Computed values

compound & space group & functional & result \\
\hline
Mg3Ba5 & P4/mmm & DFT (r2SCAN) & worst-axis ρ_0λ 115 ×10⁻¹⁶ Ω m²; spin polarization of the current -5 % \\
RhNiGe2 & Pmc21 & DFT (r2SCAN) & worst-axis ρ_0λ 28.7 ×10⁻¹⁶ Ω m² \\